{"compound": "short-circuited MoN(0001)/Hf0.5Zr0.5O2(001)/MoN(0001) capacitor with a polar Pca2_1 film and N-terminated electrodes", "system": "8 cation planes in the ordered alloy film, lattice mismatch taken up by straining the NiAs-type MoN, sharp-interface monodomain model, polarization relative to the cubic fluorite parent", "method": "RPBE on r2SCAN+rVV10 geometries", "remark": "not checked against measurements; the electrode is strained by up to 8.1%; an electrode reconstructed", "out-of-plane electric field in the film (negative if it opposes the polarization) [MV/cm]": 4.0}
{"compound": "a shorted capacitor of polar (Pca21) ZrO2 (001) between Ti-ended TiN(111) electrodes", "system": "8 cation planes thick, rock-salt TiN strained to fit the film, abrupt single-domain model, polarization counted from cubic fluorite, with 1/2 O removed for each outermost cation at its top interface, polarized toward the top interface", "method": "LDA on r2SCAN+rVV10 geometries", "remark": "not checked against measurements; a band edge is near the Fermi level in r2SCAN+rVV10, so carriers may spill into the film", "out-of-plane electric field in the film (negative if it opposes the polarization) [MV/cm]": -2.7}
{"compound": "wurtzite Al0.67Sc0.33N(0001) film sandwiched between two Pt(111) electrodes under short-circuit boundary conditions", "system": "8 cation planes, zigzag-chain alloy, strained fcc platinum electrodes, atomically sharp interfaces, single domain, W interlayer substituting the first metal plane of the top electrode, polarization pointing toward the top electrode", "method": "TASK on r2SCAN+rVV10 geometries", "remark": "not checked against measurements; an electrode reconstructed", "out-of-plane electric field in the film (negative if it opposes the polarization) [MV/cm]": -2.1}
{"compound": "short-circuited Pd(111)/ZrO2(111)/Pd(111) capacitor with the film in the ferroelectric Pca2_1 phase", "system": "single-domain film of 6 cation layers, sharp interfaces, fcc Pd electrodes strained to the film lattice, P relative to cubic fluorite", "method": "RPBE on r2SCAN+rVV10 geometries", "remark": "not checked against measurements", "out-of-plane electric field in the film (negative if it opposes the polarization) [MV/cm]": -1.0}
{"compound": "zero-bias MIM junction of FE ZrO2(111) (Pca2_1) with Ru(0001) on both sides", "system": "6 cation planes thick, hcp Ru strained to fit the film, abrupt single-domain model, polarization counted from cubic fluorite, with 1/2 H added for each outermost cation at its top interface, polarized toward the top interface", "method": "TASK on r2SCAN+rVV10 geometries", "remark": "not checked against measurements", "out-of-plane electric field in the film (negative if it opposes the polarization) [MV/cm]": 0.7}
{"compound": "short-circuited ZrN(111)/Al0.75Y0.25N(0001)/ZrN(111) capacitor with a wurtzite film and N-terminated electrodes", "system": "t = 8 cation layers, cation-ordered alloy (minority species in zigzag chains), ZrN (B1) strained to lattice-match the film, monodomain state", "method": "RPBE on r2SCAN+rVV10 geometries", "remark": "not checked against measurements; an electrode reconstructed; an interface reacted", "out-of-plane electric field in the film (negative if it opposes the polarization) [MV/cm]": -4.2}
{"compound": "shorted metal-insulator-metal capacitor with RuAl(110) electrodes and a wurtzite ZnO(0001) dielectric", "system": "8-cation-layer film, RuAl electrodes (CsCl structure) strained to the film's lattice, monodomain, sharp interfaces", "method": "r2SCAN+rVV10", "remark": "not checked against measurements; the electrode is strained by up to 6.2%; an electrode reconstructed; carriers spilled into the film in r2SCAN+rVV10, so barriers and fields reflect a pinned band edge, not the interface", "out-of-plane electric field in the film (negative if it opposes the polarization) [MV/cm]": 6.7}
{"compound": "shorted capacitor of tetragonal (P4mm) BaTiO3 (001) on SrO-ended SrRuO3(001) and under TiN(001)", "system": "17 cation planes thick, ending in TiO2, cubic perovskite SrRuO3 and rock-salt TiN strained to fit the film, abrupt single-domain model, polarized away from the top interface", "method": "PBEsol on r2SCAN+rVV10 geometries", "remark": "not checked against measurements; the top electrode is strained by up to 6.1%; sensitive to the k-mesh; sensitive to spin; a band edge is near the Fermi level in r2SCAN+rVV10, so carriers may spill into the film", "out-of-plane electric field in the film (negative if it opposes the polarization) [MV/cm]": -0.1}
{"compound": "zero-bias MIM junction of FE Hf0.5Zr0.5O2(001) (Pca2_1) with W(110) on both sides", "system": "8 cation planes thick, ordered alloy, bcc W strained to fit the film, abrupt single-domain model, polarization counted from cubic fluorite, with V in place of all the outermost cations and 1/2 O added for each outermost cation at its top interface, polarized toward the top interface", "method": "RPBE on r2SCAN+rVV10 geometries", "remark": "not checked against measurements; sensitive to spin", "out-of-plane electric field in the film (negative if it opposes the polarization) [MV/cm]": 5.0}
{"compound": "wurtzite Al0.67Sc0.33N(0001) film sandwiched between two Mo(110) electrodes under short-circuit boundary conditions", "system": "8 cation planes thick, ordered alloy with zigzag chains of the rarer cation, bcc Mo strained to fit the film, abrupt single-domain model, with Al in place of the metal of the electrode's first plane at its top interface, polarized toward the top interface", "method": "RPBE on r2SCAN+rVV10 geometries", "remark": "not checked against measurements; an electrode reconstructed", "out-of-plane electric field in the film (negative if it opposes the polarization) [MV/cm]": 1.7}
{"compound": "short-circuited NbN(111)/HfO2(001)/NbN(111) capacitor with a polar Pca2_1 film and N-terminated electrodes", "system": "single-domain slab with 8 cation planes, rock-salt-structured NbN strained to match it, abrupt contacts, P = 0 for cubic fluorite", "method": "LDA on r2SCAN+rVV10 geometries", "remark": "not checked against measurements; an electrode reconstructed", "out-of-plane electric field in the film (negative if it opposes the polarization) [MV/cm]": 7.6}
{"compound": "short-circuited TiN(111)/Hf0.5Zr0.5O2(001)/TiN(111) capacitor with a polar Pca2_1 film and N-terminated electrodes", "system": "8 cation planes thick, ordered alloy, rock-salt TiN strained to fit the film, abrupt single-domain model, polarization counted from cubic fluorite, with 1 O removed for each outermost cation at its top interface, polarized away from the top interface", "method": "RPBE on r2SCAN+rVV10 geometries", "remark": "not checked against measurements", "out-of-plane electric field in the film (negative if it opposes the polarization) [MV/cm]": 11.6}
{"compound": "wurtzite AlN(0001) film sandwiched between two Pd(001) electrodes under short-circuit boundary conditions", "system": "8 cation layers, fcc palladium pseudomorphic to the film, single ferroelectric domain, abrupt junctions", "method": "TASK on r2SCAN+rVV10 geometries", "remark": "not checked against measurements", "out-of-plane electric field in the film (negative if it opposes the polarization) [MV/cm]": -3.1}
{"compound": "a shorted capacitor of polar (Pca21) ZrO2 (001) between Si-ended CoSi2(001) electrodes", "system": "8 cation planes thick, fluorite-type CoSi2 strained to fit the film, abrupt single-domain model, polarization counted from cubic fluorite", "method": "r2SCAN+rVV10", "remark": "not checked against measurements", "out-of-plane electric field in the film (negative if it opposes the polarization) [MV/cm]": 0.3}
{"compound": "zero-bias MIM junction of FE HfO2(001) (Pca2_1) with Mo(110) on both sides", "system": "8 cation planes thick, bcc Mo strained to fit the film, abrupt single-domain model, polarization counted from cubic fluorite, with 1 O removed for each outermost cation at its top interface, polarized toward the top interface", "method": "LDA on r2SCAN+rVV10 geometries", "remark": "not checked against measurements", "out-of-plane electric field in the film (negative if it opposes the polarization) [MV/cm]": -5.1}
{"compound": "short-circuited MoN/wz-Al0.86Sc0.14N/MoN heterostructure (Mo-terminated electrodes, all layers (0001)-oriented)", "system": "8 cation layers thick, ordered alloy with zigzag minority-cation chains, NiAs-type MoN strained to match the film, abrupt interfaces, single domain", "method": "RPBE on r2SCAN+rVV10 geometries", "remark": "not checked against measurements", "out-of-plane electric field in the film (negative if it opposes the polarization) [MV/cm]": 3.3}
{"compound": "polar orthorhombic Hf0.5Zr0.5O2(001) thin film (space group Pca2_1) with silicon-terminated CoSi2(001) top and bottom electrodes shorted together", "system": "8 cation planes thick, ordered alloy, fluorite-type CoSi2 strained to fit the film, abrupt single-domain model, polarization counted from cubic fluorite, with 1 O added for each outermost cation at its top interface, polarized toward the top interface", "method": "TASK on r2SCAN+rVV10 geometries", "remark": "not checked against measurements; the electrode is strained by up to 5.1%; an electrode reconstructed", "out-of-plane electric field in the film (negative if it opposes the polarization) [MV/cm]": -1.8}
{"compound": "a shorted capacitor of polar (Pca21) Hf0.5Zr0.5O2 (111) between Ru(0001) electrodes", "system": "6 cation planes thick, ordered alloy, hcp Ru strained to fit the film, abrupt single-domain model, polarization counted from cubic fluorite, with Zr in place of all the outermost cations at its top interface, polarized toward the top interface", "method": "LDA on r2SCAN+rVV10 geometries", "remark": "not checked against measurements", "out-of-plane electric field in the film (negative if it opposes the polarization) [MV/cm]": 1.7}
{"compound": "short-circuited Ru/wz-AlN/Ru heterostructure with all layers (0001)-oriented", "system": "8 cation planes thick, hcp Ru strained to fit the film, abrupt single-domain model, with 1/3 N removed for each outermost cation at its top interface, polarized toward the top interface", "method": "LDA on r2SCAN+rVV10 geometries", "remark": "not checked against measurements; a band edge may be pinned at the Fermi level", "out-of-plane electric field in the film (negative if it opposes the polarization) [MV/cm]": -12.9}
{"compound": "(100)-oriented t-Hf0.5Zr0.5O2 (P42/nmc) between two platinum (110) electrodes shorted together", "system": "8 cation planes thick, ordered alloy, clamped to the polar phase's lattice, pseudocubic indices, fourfold axis in the plane along the polar phase's long axis, fcc Pt strained to fit the film, abrupt single-domain model", "method": "LDA on r2SCAN+rVV10 geometries", "remark": "not checked against measurements; the electrode is strained by up to 5.7%; an electrode reconstructed", "out-of-plane electric field in the film (magnitude) [MV/cm]": 0.2}
{"compound": "zero-bias MIM junction of FE Hf0.5Zr0.5O2(001) (Pca2_1) with Mo(110) on both sides", "system": "8 cation layers, chemically ordered alloy, body-centered cubic Mo strained into lattice match with the film, sharp-interface monodomain model, P relative to Fm-3m fluorite, top-interface N excess of 1/2 per terminating cation, polarized from bottom to top", "method": "LDA on r2SCAN+rVV10 geometries", "remark": "not checked against measurements", "out-of-plane electric field in the film (negative if it opposes the polarization) [MV/cm]": 0.8}
{"compound": "short-circuited NbN(111)/Hf0.5Zr0.5O2(001)/NbN(111) capacitor with a polar Pca2_1 film and Nb-terminated electrodes", "system": "cation-ordered monodomain film of 8 cation layers, rocksalt NbN electrodes strained to the film lattice, sharp interfaces, P relative to cubic fluorite", "method": "LDA on r2SCAN+rVV10 geometries", "remark": "not checked against measurements; an electrode reconstructed; a band edge may be pinned at the Fermi level", "out-of-plane electric field in the film (negative if it opposes the polarization) [MV/cm]": -2.3}
{"compound": "short-circuited WSi2(110)/ZrO2(001)/WSi2(110) capacitor with a ferroelectric Pca2_1 film", "system": "8 cation planes thick, tetragonal WSi2 strained to fit the film, abrupt single-domain model, polarization counted from cubic fluorite", "method": "r2SCAN+rVV10", "remark": "not checked against measurements; the electrode is strained by up to 7.2%", "out-of-plane electric field in the film (negative if it opposes the polarization) [MV/cm]": 6.0}
{"compound": "short-circuited Ir(111)/Hf0.5Zr0.5O2(111)/Ir(111) capacitor with the film in the ferroelectric Pca2_1 phase", "system": "6 cation planes thick, ordered alloy, fcc Ir strained to fit the film, abrupt single-domain model, polarization counted from cubic fluorite, with 1/2 O added and 1/2 H added for each outermost cation at its top interface, polarized toward the top interface", "method": "r2SCAN+rVV10", "remark": "not checked against measurements", "out-of-plane electric field in the film (negative if it opposes the polarization) [MV/cm]": 4.7}